Simulation summary

We ran GGA-PBEsol on MnWP2 (P63/mmc) and found that its formation energy per atom is -0.58 eV atom⁻¹. We ran MACE-MPA-0 (machine-learned potential) on Cd4HfSiO8 (P2/m) and found that its formation energy per atom is -1.98 eV atom⁻¹. We ran r2SCAN+D3(BJ) on TaNb5C3S6 (Cm) and found that its formation energy per atom is -1.11 eV atom⁻¹. We ran PET-OMat-S (machine-learned potential) on MnFePt6Ni (Fmm2) and found that its formation energy per atom is -0.24 eV atom⁻¹. We ran r²SCAN on BaLuTe2F (P4/mmm) and found that its formation energy per atom is -2.50 eV atom⁻¹. We ran DFT-LDA on Pt2VNiGe2 (P-4m2) (remark: doubtful: it includes the strain energy of another functional's geometry) and found that its formation energy per atom is -0.25 eV atom⁻¹. When Sc4CoZnAlGa (R3m) is calculated with r²SCAN, the formation energy per atom is -0.51 eV atom⁻¹. We ran AM05 on L21 TiCu2Al and found that its formation energy per atom is -0.31 eV atom⁻¹. When AsSeF (P63mc) is calculated with r²SCAN, the formation energy per atom is -0.91 eV atom⁻¹. We ran HSE on Cu4SiGeS6 (P1) (remark: doubtful: it includes the strain energy of another functional's geometry) and found that its formation energy per atom is -0.49 eV atom⁻¹. When Cu3In2Sn (Amm2) is calculated with GGA-PBEsol, the formation energy per atom is 0.13 eV atom⁻¹. When WAu7 (I4/mmm) is calculated with GGA-PBEsol, the formation energy per atom is 0.25 eV atom⁻¹.